GGA-PBEsol predicts that the band of the twist of CH2 bonded to C and N (one mode per cell) at the reacting site before the step O-Hf(NEtMe)(OH)2* + H2O → O-Hf(OH)3* + HNEtMe (earlier: Hf(NEtMe)4 binds at O-H and loses NEtMe as HNEtMe, then H2O replaces the grafted group's NEtMe with OH, releasing HNEtMe (twice)) on hydroxylated (101) face of α-cristobalite SiO2 with 4.9 OH nm⁻² present as single silanols (A_cell = 1.6 nm²) (remark: such values missed their lab check in r2SCAN+rVV10) has a harmonic vibrational frequency of 1283 1/cm.